Simulation summary

Crystal, System, Theory, Remark, "Franck–Condon energy EFC in final charge state -1, from the ground-state geometry of initial charge state -2 [eV]", "Huang-Rhys parameter for charge state -1, from the relaxed geometry of charge state -2", "Effective phonon energy at charge -1, -1/-2 configuration coordinate [meV]", "Franck–Condon energy EFC in final charge state -2, from the ground-state geometry of initial charge state -1 [eV]", "Huang-Rhys parameter for charge state -2, from the relaxed geometry of charge state -1", "Effective phonon energy at charge -2, -1/-2 configuration coordinate [meV]"
ferroelectric orthorhombic hafnium oxide, "Ti dopant on a Hf site (TiHf), total spin moment of 1 μB in the -1 charge state and 2 μB in the -2 charge state", HISS, such values missed their lab check, 1.08, 18, 56, 1.04, 18, 53